{"formula": "m-hafnium oxide", "case": "In_{Hf}–H_{i} center, charge +1, spin 1/2, about C1 symmetry, nucleus: O with 2 Hf at 2.06 to 2.09 Å and 1 In at 2.07 Å, 2.72 Å from the atom with the most spin", "xc": "DFT-HSE06", "¹⁷O A-tensor eigenvalue of smallest magnitude [MHz]": -1.12, "oxygen-17 hyperfine interaction tensor eigenvalue with the middle absolute value [MHz]": -1.16, "¹⁷O A-tensor eigenvalue of largest magnitude [MHz]": -17.9, "core-polarisation term of the isotropic ¹⁷O HFCC [MHz]": 4.57}